HfZrSiO6 (P3m1, No. 156) by PBE (remark: without LO-TO splitting) -> highest-frequency Γ mode without LO–TO splitting 755 cm⁻¹
SbNbO4 (Cmmm, No. 65) by PBEsol -> density ρ 5.796 g/cm3, average nearest-neighbour interatomic distance 2.027 Å, a 7.026 Å, unit-cell parameter b 7.143 Å, unit-cell edge length c 3.181 Å, mean bond length between the O site and its 3 nearest neighbours 2.131 Å [observed: SbNbO4 (stibiocolumbite, Pna21): density 5.68 g/cm³]